Computed values

Calculations on SrPdO3 in P63/mmc with SCAN yield an electron effective mass m* of 0.98 m0.
Calculations on Sb2GaP2As in Imm2 with WC yield a mean atomic volume of 26.4 Å3/atom.
With PBEsol+DMFT, we obtain for LuRh2Ni in P4/mmm (lattice parameters set to LuPt2Ni values) a largest local d moment surviving at long times in the paramagnet of 0.250 μB, a highest instantaneous on-site magnetic moment of the d electrons of 1.216 μB and a quasiparticle mass renormalization of 1.458.
With vdW-DF-C09, we obtain for CrPd2Au6 in C2/m an electronic DOS in a window of about ±0.2 eV centered on the Fermi energy of 0.467 states/eV per atom, a spin polarization around the Fermi energy of 29.03 % and a max. atomic spin moment ms of 3.607 μB.